Crystal  Space group  Functional  Formation energy [eV per atom]
NbRh3Ge2  P4/mmm  DFT-HSE06  -0.6